## TiNbTa₂N₄ (P3m1), +1% biaxial strain in the (0001) plane, other dimensions held
PET-OMat-S (machine-learned potential) results
E(ε) − E(0): 4.822 meV per atom
mean biaxial stress (tension positive): 7.175 GPa

## TiZrHf₂O₈ (C222), +1.2% biaxial strain in the (001) plane
PET-OMAD-S (machine-learned potential) results
E(ε) − E(0): 2.119 meV per atom
mean biaxial stress (tension positive): 2.134 GPa

## ordered Mg₀.₅Zn₀.₅O (R-3m), -3% uniaxial strain along [0001]
rigid-ion Morse (force field) results
E(ε) − E(0): 7.312 meV per atom
σ (uniaxial, tension positive): -8.241 GPa

## PbSi₄C₇ (P-6), +1.5% uniaxial strain along [1-100], other dimensions held
PBE+D3(BJ) results
E(ε) − E(0): 4.755 meV per atom
σ (uniaxial, tension positive): 7.588 GPa

## TiZrSe₂Te₂, two-dimensional structure, +1.5% biaxial strain in its plane
PET-MAD-S 1.6 (machine-learned potential) results
E(ε) − E(0): 3.960 meV per atom
average in-plane stress (tensile positive): 0.988 N/m

## AgNaCl₂ (P4/mmm), +2.4% biaxial strain in the (110) plane
DFT (PBEsol) results
E(ε) − E(0): 4.485 meV per atom
mean biaxial stress (tension positive): 1.464 GPa

## wurtzite CdSe (P63mc), -1.5% uniaxial strain along [11-20]
DFT (PBE) results
E(ε) − E(0): 0.889 meV per atom
σ (uniaxial, tension positive): -0.635 GPa

## Sn₂MgCd₃O₈ (Pm), -1% biaxial strain in the (100) plane
DFT (PBEsol) results
E(ε) − E(0): 2.012 meV per atom
mean biaxial stress (tension positive): -2.466 GPa

## Mo₂S₂SeTe (P3m1), +2% uniaxial strain along [11-20], other dimensions held
PBE+D3(BJ) results
E(ε) − E(0): 4.181 meV per atom
σ (uniaxial, tension positive): 3.616 GPa

## GaInSSe (P3m1), +3.6% biaxial strain in the (0001) plane, other dimensions held
MACE-MPA-0+D3(BJ) (machine-learned potential) results
E(ε) − E(0): 20.90 meV per atom
mean biaxial stress (tension positive): 3.333 GPa

## PdSe (P4₂/m), +2% uniaxial strain along [100], other dimensions held
MACE-MPA-0 (machine-learned potential) results
E(ε) − E(0): 2.929 meV per atom
σ (uniaxial, tension positive): 2.220 GPa

## Ta₂Se₈I (I422), +1.6% biaxial strain in the (001) plane
DFT (PBEsol) results
E(ε) − E(0): 2.258 meV per atom
mean biaxial stress (tension positive): 0.802 GPa

## TaAsCl, sheet, +0.8% uniaxial strain along a shortest lattice vector
PET-MAD-S 1.6 (machine-learned potential) results
E(ε) − E(0): 0.311 meV per atom
uniaxial stress (tension positive): 0.375 N/m

## Al₂NiCo (Cmmm), +0.5% biaxial strain in the (001) plane
MEAM (force field) results
remark: doubtful: it relaxed to a cell whose proportions differ from the given one's by over 8%
E(ε) − E(0): 0.390 meV per atom
mean biaxial stress (tension positive): 1.014 GPa

## SiO₂ (C2/c), -1.5% biaxial strain in the (001) plane
Vashishta (force field) results
E(ε) − E(0): 1.375 meV per atom
mean biaxial stress (tension positive): -1.063 GPa

## Pb3SnTi2O9 (Pmm2), +2.4% biaxial strain in the (010) plane
PET-OMat-S (machine-learned potential) results
E(ε) − E(0): 5.155 meV per atom
mean biaxial stress (tension positive): 2.238 GPa

## MoW₂S₆, two-dimensional structure, -0.5% biaxial strain in its plane
GFN1-xTB (tight binding) results
E(ε) − E(0): 0.604 meV per atom
average in-plane stress (tensile positive): -0.656 N/m

## MoWS₂Se₂ (P-6m2), -1.2% biaxial strain in the (0001) plane
rev-vdW-DF2 results
E(ε) − E(0): 4.690 meV per atom
mean biaxial stress (tension positive): -3.138 GPa

## anatase-type ZrO₂, +3% biaxial strain in the (001) plane
rigid-ion Morse (force field) results
E(ε) − E(0): 36.31 meV per atom
mean biaxial stress (tension positive): 13.07 GPa

## pyrochlore Ti₂La₂O₇ (Fd-3m), +0.5% uniaxial strain along [110]
r2SCAN meta-GGA results
E(ε) − E(0): 0.194 meV per atom
σ (uniaxial, tension positive): 1.225 GPa

## Cu₃TeS₃Cl (R3m), +1% biaxial strain in the (11-20) plane, other dimensions held
DFT (PBE) results
E(ε) − E(0): 1.566 meV per atom
mean biaxial stress (tension positive): 1.185 GPa

## CuAu-ordered CuInS2 (P-4m2), +2% uniaxial strain along [100]
DFT (PBEsol) results
E(ε) − E(0): 1.902 meV per atom
σ (uniaxial, tension positive): 1.574 GPa

## NbNa₃O₈ (I-42m), +1% biaxial strain in the (001) plane
PET-OMAD-S (machine-learned potential) results
E(ε) − E(0): 0.965 meV per atom
mean biaxial stress (tension positive): 1.226 GPa

## Zn₃HgSe₂Te₂ (P3m1), +1.5% biaxial strain in the (0001) plane
PBEsol+U results
E(ε) − E(0): 3.199 meV per atom
mean biaxial stress (tension positive): 1.319 GPa

## MoCrB4 (P6/mmm), +2.25% uniaxial strain along [1-100], other dimensions held
SevenNet-l3i5 (machine-learned potential) results
E(ε) − E(0): 6.634 meV per atom
σ (uniaxial, tension positive): 11.12 GPa

## HfZr2Se6 (C2/m), +2.4% uniaxial strain along [100]
SevenNet-l3i5+D3(BJ) (machine-learned potential) results
E(ε) − E(0): 3.574 meV per atom
σ (uniaxial, tension positive): 1.964 GPa

## AuCu3Ge4 (P2/m), +3% uniaxial strain along [100], other dimensions held
PET-OMat-S (machine-learned potential) results
E(ε) − E(0): 7.179 meV per atom
σ (uniaxial, tension positive): 4.319 GPa

## NiTiGe₂ (Pmn2₁), -0.75% uniaxial strain along [100]
SevenNet-0 (machine-learned potential) results
remark: doubtful: it relaxed to a cell whose proportions differ from the given one's by over 8%
E(ε) − E(0): 0.208 meV per atom
σ (uniaxial, tension positive): -0.617 GPa

## ordered Sn₀.₂₅Si₀.₇₅C (P3m1), +1% biaxial strain in the (0001) plane
vdW-DF-cx results
E(ε) − E(0): 3.696 meV per atom
mean biaxial stress (tension positive): 4.737 GPa

## PbSiGe₂ (R3m), -2% biaxial strain in the (11-20) plane
PET-OMAD-S (machine-learned potential) results
E(ε) − E(0): 5.710 meV per atom
mean biaxial stress (tension positive): -1.872 GPa

## Cd8SSe7 (Pm), +2.25% shear strain between [100] and [001]
Stillinger-Weber (force field) results
E(ε) − E(0): 1.303 meV per atom
shearing stress (τ): 0.673 GPa

## CaFCl (P63/mmc), +0.75% uniaxial strain along [1-100]
PET-OMAD-S (machine-learned potential) results
E(ε) − E(0): 0.204 meV per atom
σ (uniaxial, tension positive): 0.462 GPa